Computed values

[GGA-PBEsol] α-cristobalite SiO2(101) with a single-silanol density of 4.9 nm⁻², band of the Si-O stretch of OH bonded to Hf and Si (mixed with the Si-O stretch of OH bonded to Ga and Si; one mode per cell) at the reacting site after the step Ga-O-H* + HfCl4 → Ga-O-HfCl3* + HCl (earlier: GaMe3 binds at O-H and loses Me as CH4, then H2O replaces the grafted group's Me with OH, releasing CH4 (twice)), cell area 1.6 nm² (remark: another conformer than in r2SCAN+rVV10; the product may have lower forms): mean length of the bonds involved in the stretch = 1.674 Å